Q: What does r²SCAN+rVV10 give for a substrate-free Hf0.5Zr0.5O2 film 6 cation layers thick, cut parallel to the (111) plane of the monoclinic P21/c crystal (Hf and Zr in alternate planes, bare, doped with 1 Ti for Hf per 49 Å² cell, dopants in the middle layers) (remark: not checked against measurements)?
A: The effective coordination number averaged over Ti sites is 5.8, the avg. bond length (Ti) is 2.007 angstrom, the average atoms-in-molecules (AIM) charge on titanium is 2.34 e and the bond-vector change averaged over bonds far from the dopants is 0.01 angstrom.